Computed values

the gas-phase dissociative electron attachment e⁻ + OF2 → OF + F⁻ by ωB97M-V//ωB97X-D3(BJ) (remark: not checked against measurements) → thermochemical threshold energy at 0 K -1.69 eV
gas-phase DEA reaction SiBrI + e⁻ → SiBr + I⁻ by r²SCAN-D4//ωB97X-D3(BJ) (remark: not checked against measurements) → thermochemical threshold energy at 0 K -0.08 eV